Compound & Space group & System & Method & Remark & Result \\
\hline
zircon-type hafnium silicate & - & Al–Ti defect pair (Al_Si–Ti_Hf), charge -1, atom: O with 1 Al at 1.75 Å, 1 Ti at 1.89 Å and 1 Hf at 2.27 Å, 1.7 Å from the defect & r2SCAN ΔSCF & such values missed their lab check & core-level O 1s binding-energy shift (relative to the perfect crystal) -1.12 eV; initial-state part of the O 1s shift (relative to the perfect crystal) -0.54 eV; final-state (screening) part of the O 1s shift (relative to the perfect crystal) -0.58 eV \\
clean Mo(110) surface & - & C atom (bonded to H and 2 C, and to Mo of the surface; C-C 1.48 to 1.50 Å, C-surface Mo 2.15 Å) of intact adsorbed Mo(C6H6)2, at a coverage of 0.89/nm² & r2SCAN ΔSCF on r2SCAN+rVV10 geometries & its lab check passed, but had no case like this; partly dissociated, with a bond stretched by over 18% & core-level C 1s binding energy (from the Fermi level, calibrated to one measured line) 283.54 eV \\
amorphous Al2O3 with no surface termination & - & recoil ejection of O from the surface, 11.21 eV O recoil perpendicular to and away from the surface, outermost site, 2 O–Al surface bonds, cell area 1.11 nm², 0 K, one run & r2SCAN molecular dynamics & a learned potential made the glass & kinetic energy of the O along the normal (at 56.4 fs) 1.06 eV; kinetic energy of the O along the normal (at 71.29 fs) 0.81 eV; kinetic energy of the O along the normal (at 89.53 fs) 0.66 eV \\
HZO & #7 & Ta–vacancy defect pair (Ta_Hf–V_O), polar orthorhombic phase, Hf and Zr in alternate (001) planes, charge -3, on the O site with 2 Zr at 2.04 to 2.16 Å and 1 Hf at 2.13 Å, atom: Ta with 5 O at 2.07 to 2.49 Å and 1 Zr at 2.79 Å, part of the defect & PBEsol ΔSCF on r2SCAN geometries & such values missed their lab check, which had only other elements; the frozen core may make Ta's shifts 10 to 20% too large & core-level Ta 4f binding-energy shift (relative to Ta on Hf's site at charge +1) -4.01 eV \\
a single Al adatom on Al(111) with Mn in a quarter of its top layer & - & - & GGA-PBEsol & not checked against measurements; the adatom is metastable, as it's lower once it enters or rearranges the surface; a lower route may have been missed; the adatom is partly embedded, or the surface buckles under it; the added element's arrangement is assumed & hopping diffusion barrier in the easiest direction 1.127 eV \\
V_O+H near the interface of the HfO2/SiO2/Si(001) stack (model 2) & - & 0.8 Å deep in a-SiO2 from interface 1 (top (001) surface of Si) & HSE & one site in one model; the passivant doesn't stay bonded at the defect; its depth differs with its charge & net spin moment (charge state -1) 0.00 μB; length of the H atom's shortest bond, to Si (charge state -1) 1.640 Å; intrinsic atomic orbital (IAO) charge of the H atom (charge state -1) -0.23 e \\
the reaction (EtCp)* + O* → cyclo[C(CHCH3)CHCHCHCH]* + OH* on Rh(100) & - & - & harmonic transition-state theory on r2SCAN+rVV10//rev-vdW-DF2 & the same calculation in rev-vdW-DF2 missed its lab check on barriers; a lower path, on which other bonds change too, may exist & log10 of the forward rate constant in s⁻¹ (200 °C, per site at unit coverages) 3.2; log10 of the forward rate constant in s⁻¹ (300 °C, per site at unit coverages) 4.7; log10 of the forward rate constant in s⁻¹ (400 °C, per site at unit coverages) 5.8; log10 of the backward rate constant in s⁻¹ (300 °C, per site at unit coverages) 0.7 \\
β-silicon nitride & - & H replacing N (H_N), Wyckoff 2c N site on the 3-fold axis, charge state -2, off-centre H resembling an H_i–V_N pair, phonon–carrier scattering neglected, orientation-averaged & HSE06 (partly with r2SCAN force constants) + T-matrix and Boltzmann transport & the same calculation in r2SCAN missed its lab check on dopants that give free carriers; the defect's scattering is probably a little low; this method makes the pure crystal's conductivity far too high; rough, as an atom is too loosely held to be harmonic & lattice thermal conductivity at 300 K (1e17 defects/cm³) 204 W/(m K); lattice thermal conductivity at 300 K (1e18 defects/cm³) 201 W/(m K); lattice thermal conductivity at 300 K (1e19 defects/cm³) 175 W/(m K); lattice thermal conductivity at 300 K (1e20 defects/cm³) 94.8 W/(m K); lattice thermal conductivity at 300 K (1e21 defects/cm³) 33.8 W/(m K) \\
monoclinic zirconium dioxide & #14 & N in an interstitial position (N_i), total magnetic moment 0 μB for q = +3 and 1 μB for q = +2 & HISS & such values missed their lab check & relaxation energy (charge +3, from the geometry of charge +2) 1.44 eV; Huang Rhys factor (charge +3, from the geometry of charge +2) 27; effective phonon energy (charge +3, along the +3/+2 configuration coordinate) 50 meV; relaxation energy (charge +2, from the geometry of charge +3) 1.50 eV; Huang Rhys factor (charge +2, from the geometry of charge +3) 29; effective phonon energy (charge +2, along the +3/+2 configuration coordinate) 48 meV \\
aqueous cleavage of the Si-Ge bond of Si(OH)2-Ge on an edge of a ten-atom cage cut from silicon and capped with H, as on a (100) face, with Si elsewhere (a cluster model of SiGe) by HF2⁻ & - & plus 3 explicit H2O, etchant conc. 1 M, proceeding associatively & r2SCAN-D4/SMD//B3LYP-D4 & this method missed its lab check; the change with temperature is unreliable; ωB97M-V's barriers for Ge and SiGe are far above those from measured etch rates & log10 of the Eyring rate per bond in s⁻¹ (80 °C, 1 mol/L of etchant) 6.3 \\
amorphous In-Ga oxide (In:Ga = 3:1) & - & In atom (bonded to 6 O; to 5 O without the defect; 3.27 Å from the defect) at interstitial H (charge -1; as H on metal; nearest metals Ga at 1.6 Å, In at 2.4 Å, In at 3.1 Å, In at 3.3 Å and Ga at 3.6 Å) & r²SCAN & such values missed their lab check, which had only other elements; a learned potential made the glass; usually not the lowest form at this charge; includes a lasting rearrangement of the glass & quadrupole coupling C_Q of ¹¹⁵In 279 MHz; field-gradient asymmetry η 0.28 \\
molybdenum disulphide & #194 & 2H polytype, pure shear stress on the (0001) plane in the [2-1-10] direction & r2SCAN+rVV10 & - & gap between the layers (at 0% shear strain) 3.103 Å; gap between the layers (at 1.4% shear strain) 3.104 Å; gap between the layers (at 3.5% shear strain) 3.118 Å; gap between the layers (at 5.2% shear strain) 3.136 Å; gap between the layers (at 6.1% shear strain) 3.147 Å; gap between the layers (at 7% shear strain) 3.162 Å \\
wurtzite gallium nitride & #186 & Fe–N defect pair (Fe_Ga–N_i), ground-state configuration in each charge state & DD-r2SCAN & not checked against measurements & transition level above valence band (+1/0) 1.87 eV; pressure coefficient of the transition level's height above the valence band (+1/0) -10 meV/GPa; pressure coefficient of the transition level's depth below the conduction band (+1/0) 47 meV/GPa \\
SrTiO3 in the amorphous state & - & reaction Ti-O + HF → Ti-F + H-O of one molecule with one Ti-O bond, lowest identified by screening such bonds & r2SCAN+rVV10 & this method missed its lab check on reaction energies; a learned potential made the glass; the search is unsure in glasses with a metal; the attacked bond doesn't fully break & reaction energy (from the free gas and the empty glass, negative if favourable) -2.25 eV \\
CH3CH2OH* → CH3CH2O* + H* on Ru(0001) at a MeCp precoverage of 1.9 nm⁻² & - & surface cell area 1.59 nm² & harmonic transition-state theory on RPBE//rev-vdW-DF2 & the reactant is unbound in this method, so this means little & log10 of the forward rate constant in s⁻¹ (200 °C) 8.0; log10 of the forward rate constant in s⁻¹ (300 °C) 8.9; log10 of the forward rate constant in s⁻¹ (400 °C) 9.5 \\
clean, 2×1-reconstructed (001) face of silicon & - & band of the antisymmetric stretch of H bonded to Ge and Si (one mode per cell) at the reacting site after the step Ge2H6(g) → Ge2H5* + H* (at the two atoms of one dimer (bare Ge and bare Ge)), cell area 2.4 nm² & GGA-PBEsol & the product may have lower forms & harmonic wavenumber 1629 cm-1 \\
amorphous SiOₓ with x = 1.75 (modelled as Si40O70) & - & reaction Si-Si + NH3 → Si-NH2 + H-Si of one molecule with one Si-Si bond, at one 2.31 Å bond picked as typical, with the attacked Si bonded to 3 O and 1 Si, and the leaving Si to 3 O and 1 Si at angles of 104°, 112° and 113° to the bond & PBE0-D3(BJ) on r2SCAN+rVV10 geometries & barely checked against measurements; the glass is a bond-switching model; other bonds change too; probably about 0.2 eV too low, to judge by coupled cluster on molecules & transition-state energy (relative to the free gas and the empty glass) 3.44 eV \\
Al3 Ni2 & #164 & vacancy-assisted Mn migration, on the Al sublattice, in a pair with one Al vacancy & optB86b-vdW on r2SCAN geometries & the same calculation in r2SCAN missed its lab check; an upper bound & activation energy of diffusion at a fixed vacancy concentration 0.66 eV \\
rock-salt magnesium oxide & - & Ag replacing Mg (Ag_Mg), charge +1, spin 1, about Oh symmetry, nucleus: Mg with 6 O at 2.08 to 2.13 Å, 3.01 Å from the atom with the most spin, mean of 12 alike & DD-PBE0 on HSE06 geometries & the sign means little, as η is near 1 & quadrupole coupling eQVzz/h of ²⁵Mg -1.43 MHz \\
anatase TiO2 & I41/amd & interstitial Ni, in the lowest form on its migration path & HSE & a rival form or path lies close; the supercell may bias an open shell's anisotropy; not checked against measurements & lowest principal value of the elastic dipole (positive if it expands the crystal) (charge +2, Fermi level at the valence band top) 6.1 eV; middle principal value of the elastic dipole (positive if it expands the crystal) (charge +2, Fermi level at the valence band top) 11.8 eV; highest principal value of the elastic dipole (positive if it expands the crystal) (charge +2, Fermi level at the valence band top) 14.0 eV \\
amorphous In-Ga-Zn-O (In:Ga:Zn = 5:1:3) & - & In atom (bonded to 6 O; 2.75 Å from the defect) at interstitial H (charge +1; as a hydroxyl; nearest metals In at 2.6 Å, In at 2.6 Å, In at 2.7 Å, In at 2.7 Å and In at 2.8 Å) & LAK on r2SCAN geometries & such values missed their lab check, which had only other elements; a learned potential made the glass & quadrupole coupling C_Q of ¹¹⁵In -117 MHz \\
CH3CHC(ads) on Ir(100) & - & - & rev-vdW-DF2 & - & shortest bond from adsorbate C to surface Ir 2.15 Å; longest C-C bond length within the adsorbate 1.50 Å; C-H bond length within the adsorbate 1.10 Å \\
gas-phase abstraction Ru(dmbd)(CO)3 + Br → Ru(CH3C(CH2)C(CH2)CH2)(CO)3 + HBr & - & dmbd: 2,3-dimethylbutadiene & ωB97X-D3(BJ) & - & activation entropy at 298 K and 1 bar (from separated reactants, doublet path) -124.0 J/(mol K); zero-point contribution to the activation enthalpy (from separated reactants, doublet path) -19.3 kJ/mol \\
crystalline silicon (Fd-3m) with 3.9×10²⁰ cm⁻³ of vanadium impurities occupying 0.781% of the lattice sites & - & periodic neutral impurities, r2SCAN lattice of the undoped host, spin-orbit coupling neglected & LAK on r2SCAN geometries & not checked against measurements; its carriers are neither clearly free nor bound & magnetic moment per dopant 2.85 μB; magnetic moment on V 2.13 μB; magnetic moment on V's neighbors -0.06 μB \\